DFT results

Within r²SCAN+rVV10, Sn0.51In0.23Hf0.17Zn0.09O1.8 glass (remark: a learned potential made the glass) is found to have a mean Born charge (Hf) of 4.90 e, a mean Born charge (In) of 3.35 e, a mean Born charge (O) of -2.17 e, a mean Born charge (Sn) of 4.10 e and a mean Born charge (Zn) of 2.23 e.

Within DFT (r2SCAN), Se0.68Si0.32 glass (remark: a learned potential made the glass) is found to have a static dielectric constant of 5.676.

Within r²SCAN+rVV10, Te0.84Ge0.08Sb0.08 glass (remark: a learned potential made the glass) is found to have a harmonic heat capacity (100 K) of 0.171 J/(g K), a harmonic heat capacity (150 K) of 0.187 J/(g K), a harmonic heat capacity (200 K) of 0.194 J/(g K), a harmonic heat capacity (250 K) of 0.197 J/(g K), a harmonic heat capacity (300 K) of 0.199 J/(g K) and a harmonic heat capacity (400 K) of 0.201 J/(g K).

amorphous Zn73Sn22In5 oxide was studied in r²SCAN+rVV10 (remark: a learned potential made the glass), where its density equals 5.96 g/cm³.

Within r²SCAN+rVV10, SnO2-Sb2O5 glass (molar ratio 98:2) (remark: a learned potential made the glass) is found to have a harmonic heat capacity (500 K) of 0.443 J/(g K) and a harmonic heat capacity (600 K) of 0.458 J/(g K).

Within r²SCAN+rVV10, Ta0.52Ba0.19Ti0.17Zr0.12O2.07 glass (remark: a learned potential made the glass) is found to have a harmonic heat capacity (100 K) of 0.150 J/(g K), a harmonic heat capacity (150 K) of 0.216 J/(g K), a harmonic heat capacity (200 K) of 0.267 J/(g K), a harmonic heat capacity (250 K) of 0.306 J/(g K), a harmonic heat capacity (300 K) of 0.335 J/(g K) and a harmonic heat capacity (400 K) of 0.372 J/(g K).

Within hybrid DFT (HSE06), interstitial bromine in aluminum-oxygen glass (40 at.% Al and 60 at.% O) (remark: this method missed its lab check; a learned potential made the glass) is found to have a standard deviation over sites of the vertical level above valence band (charge +1 to 0) of 0.14 eV and a standard deviation over sites of the vertical level above valence band (charge 0 to -1) of 0.29 eV.

Within r²SCAN+rVV10, Si0.85Al0.15Ox glass (remark: a learned potential made the glass) is found to have a harmonic heat capacity (100 K) of 0.261 J/(g K), a harmonic heat capacity (150 K) of 0.413 J/(g K), a harmonic heat capacity (200 K) of 0.542 J/(g K), a harmonic heat capacity (250 K) of 0.650 J/(g K), a harmonic heat capacity (300 K) of 0.741 J/(g K) and a harmonic heat capacity (400 K) of 0.881 J/(g K).

Substitutional chlorine on the oxygen site in zinc-tin-oxygen glass (20 at.% Zn, 20 at.% Sn and 60 at.% O) (average over sites) was studied in hybrid DFT (HSE06) (remark: this method failed its lab check; a learned potential made the glass; only 3 of 6 sites gave a value; often metastable; the carrier often lies away from the defect), where its transition level above valence band (+1/0) equals 3.04 eV and its transition level below conduction band (+1/0) equals -0.51 eV.

Within r²SCAN+rVV10, Al0.73Si0.16Ti0.11O1.64 glass (remark: a learned potential made the glass) is found to have a harmonic heat capacity (100 K) of 0.233 J/(g K), a harmonic heat capacity (150 K) of 0.400 J/(g K), a harmonic heat capacity (200 K) of 0.544 J/(g K), a harmonic heat capacity (250 K) of 0.664 J/(g K), a harmonic heat capacity (300 K) of 0.759 J/(g K) and a harmonic heat capacity (400 K) of 0.893 J/(g K).

Within r²SCAN+rVV10, Se0.56Sb0.27Ge0.17 glass (remark: a learned potential made the glass) is found to have a density of 4.999 g/cm³, a Young's modulus of 21.623 GPa, a mean coordination of 2.683, a mean bond length of 2.562 Å and a formation energy of -0.160 eV/atom.

Within r²SCAN+rVV10, amorphous Zr77Al12Ti11 oxide (remark: a learned potential made the glass) is found to have a Cahill-Pohl minimum thermal conductivity at 300 K of 1.1 W/(m K), a Cahill-Pohl minimum thermal conductivity at high temperature of 1.3 W/(m K), a longitudinal speed of sound of 6.24 km/s and a transverse speed of sound of 3.22 km/s.